AlN in P6_3mc, periodically ordered alloy containing 1 C_N per 8 N lattice sites, wurtzite structure, neutral Al8N7C cell of symmetry Cm, in tension along [0001], other stresses relaxed
functional: r²SCAN
remark: the cell distorts with no load, and only one orientation of that was followed; past the peak, where the crystal may have given way
net magnetic moment M per 16-atom cell at tensile strain ε = 3.4%: 1 Bohr magnetons